With HSE06, we obtain for Pb on the In site in cubic Cu<sub>6</sub>InO<sub>8</sub> in Fm-3m (1 in 4) a substitution energy of 1.88 eV. Calculations on B on the Ge site (site 1 of 6) in tetragonal SnGe<sub>11</sub> in P-4m2 (1 in 44) with r2SCAN+D3(BJ)-ATM (remark: doubtful: it includes the strain energy of another functional's geometry) yield a substitution energy of 1.00 eV. Calculations on Se on the Sb site (site 3 of 4) in trigonal InAl<sub>5</sub>As<sub>2</sub>Sb<sub>4</sub> in P3m1 (1 in 12) with r2SCAN-L (remark: doubtful: it includes the strain energy of another functional's geometry) yield a substitution energy of -0.06 eV. With r2SCAN, we obtain for F on the O site in rhombohedral BaB<sub>2</sub>PbO<sub>6</sub> in R-3 (1 in 24) a substitution energy of -0.70 eV. With TM, we obtain for Sb on the S site (site 2 of 2) in orthorhombic Sc<sub>2</sub>S<sub>3</sub> in Fddd (1 in 24) (remark: doubtful: it includes the strain energy of another functional's geometry) a substitution energy of 3.71 eV. Calculations on Bi on the Te site (3-fold site) in monoclinic Sn<sub>2</sub>Ge<sub>2</sub>Se<sub>3</sub>Te in Pm (1 in 4) with rVV10 yield a substitution energy of 1.23 eV. Calculations on Sn substituting for Mn in Li2MnBr5 in Cm (1 in 4) with r2SCAN yield a substitution energy of 0.88 eV. With r2SCAN, we obtain for Al substituting for Ga (site 1 of 2) in AgGa2Se4 in I-4 (1 in 10) (remark: doubtful: it relaxed to a cell whose proportions differ from the given one's by over 8%) a substitution energy of -0.73 eV. With r2SCAN+rVV10, we obtain for La substituting for Ba in BaMg2 in P63/mmc (1 in 12) (remark: doubtful: it includes the strain energy of another functional's geometry) a substitution energy of 0.12 eV. With optB86b-vdW, we obtain for Pb on the Sn site in cubic Ag<sub>7</sub>Sn in Fm-3m (1 in 4) (remark: doubtful: it includes the strain energy of another functional's geometry) a substitution energy of 0.58 eV. With PET-OMat-S (machine-learned potential), we obtain for As on the Si site (site 1 of 3) in orthorhombic Sr<sub>4</sub>GaSi<sub>3</sub> in Pmm2 (1 in 12) a substitution energy of -0.77 eV. Calculations on S on the Te site in trigonal Cd<sub>2</sub>HgSe<sub>2</sub>Te in P3m1 (1 in 4) with LDA (remark: doubtful: it includes the strain energy of another functional's geometry) yield a substitution energy of -0.41 eV. Calculations on Al on the Ge site in hexagonal Ti<sub>3</sub>Ir<sub>2</sub>Ge<sub>3</sub> in P-62m (1 in 9) with PBEsol yield a substitution energy of 0.09 eV. Calculations on W on the vanadium site (site 1 of 3) in trigonal TiTa<sub>2</sub>V<sub>3</sub>C<sub>3</sub> in P3m1 (1 in 12) with rMS-RPBEl (remark: doubtful: it includes the strain energy of another functional's geometry) yield a substitution energy of 0.37 eV. Calculations on Al substituting for W in WP2 in Cmc21 (1 in 12) with r2SCAN yield a substitution energy of 2.00 eV. Calculations on Zr on the Ca site (20-fold site) in monoclinic Ca<sub>3</sub>Pd<sub>2</sub>Au<sub>7</sub> in C2/m (1 in 9) with PBEsol yield a substitution energy of 1.73 eV.